Calculated properties

Task: estimate the HISS result for Pb2Sn2SeS2Te [Cm].
Answer: calculated band gap 0.8 eV

Q: What does MS2 give for InAl2As2Sb [P3m1]?
A: The mean electron effective mass is 0.08 m_e.

Task: estimate the BEEF-vdW result for ordered WGe0.5Si1.5 [P4mm].
Answer: formation energy -0.2 eV/atom

Task: estimate the DFT (PBEsol) result for Nb5Sn [Cmmm].
Answer: density of states within about 0.2 eV of the Fermi level 0.880 states/eV per atom, shear modulus (Hill average) 53.33 GPa, Young's modulus (Hill average) 145.2 GPa, Poisson's ratio (Hill average) 0.362, longitudinal speed of sound in a polycrystal 5.241 km/s and transverse speed of sound in a polycrystal 2.440 km/s

Task: estimate the DFT (PBEsol) result for SrN2 [C2/c].
Answer: density of states within about 0.2 eV of the Fermi level 0.444 states/eV per atom

Q: What does DFT-LDA give for MgZnSe2 [R-3m] (remark: doubtful)?
A: The hole mass (harmonic mean over directions) is 0.532 m_e.

Task: estimate the MACE-MPA-0 (machine-learned potential) result for CdPbGeO4 [Pmc2_1] ((100) biaxial strain, ε = +1.6%).
Answer: volume 16 Å³/atom

Q: What does r2SCAN+D4 give for Li2TlI3 [P-4m2] (at a pressure of 4 GPa)?
A: The calculated band gap is 2.8 eV.